Simulation summary

At the r²SCAN with HSE06's shift level, amorphous Ge37In20S30Te13 (remark: a learned potential made the glass) shows an index of refraction at 1550 nm of 3.994.
According to r²SCAN with HSE06's shift, amorphous Ge33Se53Te14 (remark: a learned potential made the glass) has an index of refraction at 1550 nm of 2.749.
According to r²SCAN with HSE06's shift, a-Ge21Sb13Te66 (at.%) (remark: a learned potential made the glass) has an index of refraction at 1550 nm of 4.676.
At the r²SCAN with HSE06's shift level, a-Ga17As48Se35 (at.%) (remark: a learned potential made the glass) shows an index of refraction at 1550 nm of 3.201.
According to r²SCAN with HSE06's shift, a-As26Te29Se45 (at.%) (remark: a learned potential made the glass) has an index of refraction at 1550 nm of 3.485.
At the r²SCAN with HSE06's shift level, amorphous Ge11As8Se81 (remark: a learned potential made the glass) shows an index of refraction at 1550 nm of 2.641.
At the r²SCAN with HSE06's shift level, amorphous As27Ge22Te36Se15 (remark: a learned potential made the glass) shows an index of refraction at 1550 nm of 3.916.
According to r²SCAN with HSE06's shift, a-Ge22Sb16Te62 (at.%) (remark: a learned potential made the glass) has an index of refraction at 1550 nm of 4.727.
According to r²SCAN with HSE06's shift, a-Ag20Sb28Se52 (at.%) (remark: a learned potential made the glass) has an index of refraction at 1550 nm of 3.522.
At the r²SCAN with HSE06's shift level, a-Si38Te32Se30 (at.%) (remark: a learned potential made the glass) shows an index of refraction at 1550 nm of 2.483.
According to r²SCAN with HSE06's shift, a-Te40As30Ge30 (remark: a learned potential made the glass) has an index of refraction at 1550 nm of 4.324.
According to r²SCAN with HSE06's shift, a-As28Te65Se7 (at.%) (remark: a learned potential made the glass) has an index of refraction at 1550 nm of 4.405.
According to r²SCAN with HSE06's shift, a-As40Te31Se29 (at.%) (remark: a learned potential made the glass) has an index of refraction at 1550 nm of 3.596.
According to r²SCAN with HSE06's shift, a-Ge30Sb28Te9S33 (at.%) (remark: a learned potential made the glass) has an index of refraction at 1550 nm of 4.058.
According to r²SCAN with HSE06's shift, a-Ge44As25Se31 (at.%) (remark: a learned potential made the glass) has an index of refraction at 1550 nm of 4.058.
According to r²SCAN with HSE06's shift, a-In17As26Se57 (at.%) (remark: a learned potential made the glass) has an index of refraction at 1550 nm of 2.958.